Task: estimate the hybrid DFT (HSE06) result for a Zr atom (bonded to 7 O at 2.21 to 2.67 Å and 1 Zr at 3.68 Å; 2.0 Å from the defect's centre; 2.4 Å into the amorphous ZrO2 from the interface) at an O vacancy (charge -2; 4.2 Å into the amorphous ZrO2 from the interface) in a stack of amorphous ZrO2 on amorphous Al2O3 (remark: one small model of the interface).
Answer: zirconium partial atomic charge (IAO scheme, ground state) 1.07 e